DFT results

DFT-r2SCAN gives Cd₂Sn₂Bi₃Sb in #5 an avg. distance from Bi to its 4 NNs of 2.920 angstrom and an avg. distance from Sb to its 4 NNs of 2.834 angstrom.
rev-vdW-DF2 predicts that BaBi₂O₄ in #12 has an avg. distance from Bi to its 4 NNs of 2.223 angstrom.
DFT-HSE06 gives Sr₂Bi₂O₄BrCl in #6 an avg. distance from Bi to its 4 NNs of 2.208 angstrom.